[Sn(CH2N5)(OH)(H2O)2] species in an aqueous medium, seesaw, singlet, ligand bound by 1 ring N; ligand, in any protonation state: 5-aminotetrazolate; ωB97M-V/SMD//B3LYP-D4 with 12 explicit outer waters; total intrinsic atomic orbital charge on the outer waters -0.02 e
monocation [Ce(C7H3NO4)(H2O)6]⁺ in water solution, capped square antiprismatic, doublet, ligand bound by 2 carboxyl O and 1 ring N; ligand, in any protonation state: dipicolinate; ωB97M-V/SMD//B3LYP-D4 with 12 explicit outer waters; total intrinsic atomic orbital charge on the outer waters 0.16 e
monocation [Y(NO3)(OH)(H2O)5]⁺ in water solution, dodecahedral, singlet, ligand bound by 2 O; ligand, in any protonation state: nitrate; ωB97M-V/SMD//B3LYP-D4 with 12 explicit outer waters; total intrinsic atomic orbital charge on the outer waters 0.32 e
[Cu(NH3)2(H2O)4]³⁺ in aqueous solution, octahedral, triplet; ωB97M-V/SMD//B3LYP-D4 with 12 explicit outer waters; total intrinsic atomic orbital charge on the outer waters 0.82 e